Computed values

formula	system	method	remark	result
H$_{2}$O$_{2}$* → 2 OH* on Cl-precovered Rh(111) (6.0 Cl/nm²)	slab area 1.01 × 10⁻¹⁴ cm² per cell	r²SCAN+rVV10//rev-vdW-DF2	the same calculation in rev-vdW-DF2 missed its lab check on clean surfaces' barriers; an adsorbed state may be short-lived; the saddle has no imaginary mode on a rigid slab; the saddle is mainly another motion than the bond's breaking; the slab's lower magnetic state isn't used	intrinsic activation energy of the surface step, from the adsorbed reactant 0.09 eV
amorphous Ga-Zn-O with Ga:Zn = 1:2	O atom (bonded to 1 Ga and 3 Zn; 3.82 Å from the defect) at interstitial H (charge -1; as a hydroxyl; nearest metals Zn at 2.2 Å, Zn at 2.4 Å, Zn at 2.5 Å, Zn at 2.6 Å and Zn at 2.7 Å)	HSE06 on r²SCAN geometries	such values missed their lab check; a learned potential made the glass; metals trap two of the electrons, and in HSE06 such forms are almost never as stable as charge +1; includes a lasting rearrangement of the glass; the sign means little, as η is near 1	¹⁷O quadrupolar coupling constant C_Q 3.17 MHz
diffusion of the pair of substitutional W and a vacancy on Cu sites in bulk θ-CuAl2	-	RPBE	not checked against measurements; the defect's lowest form includes an antisite, and might come apart; a path might leave an antisite behind	migration energy barrier 0.83 eV
TiN (100) (bare starting surface, added oxygen coverage 8.4 nm⁻²)	recoil ejection of O from the surface, outermost O atom with 2 O-Ti bonds to the surface, 11.04 eV recoil along the outward surface normal, 0.71 nm² cell, 0 K, single trajectory	r²SCAN molecular dynamics	-	instantaneous restoring force experienced by O at time 51.16 fs 0.54 eV/Å; instantaneous restoring force experienced by O at time 62.3 fs 0.26 eV/Å